Simulation summary

Crystal	Symmetry	Theory	Theoretical bandgap energy [eV]
cubic Ge<sub>5</sub>SiN<sub>8</sub>	#216	PBE0@PBE	3.89